When an In atom (bonded to 5 O; 3.86 Å from the defect) at an O vacancy (charge 0; the missing O was bonded to 1 In, 1 Ga and 1 Zn; nearest metals Zn at 1.6 Å, Ga at 1.9 Å, In at 1.9 Å, Ga at 2.6 Å and Ga at 3.0 Å) in am-InGaZnO4 is calculated with r²SCAN (remark: not checked against measurements; a learned potential made the glass; with the core hole its sign may differ), the initial-state ΔBE(In 1s) vs. the In mean in the defect-free film is -0.29 eV and the initial-state chemical shift of the In 1s XPS binding energy from the same atom's defect-free value is -0.06 eV.